Computed values

InGaZnO4 (amorphous, quench rate = 270 K/ps), O atom (bonded to 2 In and 2 Zn; 3.70 Å from the defect) at interstitial H (charge +1; as a hydroxyl; nearest metals Ga at 2.5 Å, In at 2.7 Å, Zn at 3.0 Å, In at 3.2 Å and Ga at 3.6 Å); DFT (r2SCAN) (remark: not checked against measurements; a learned potential made the glass; without the cell's charged background, about 0.2 eV higher per unit of positive charge; with the core hole its sign may differ); initial-state ΔBE(O 1s) vs. the O mean in the defect-free film -0.38 eV; initial-state contribution to the O 1s binding energy shift, referenced to the same atom with no defect present 0.16 eV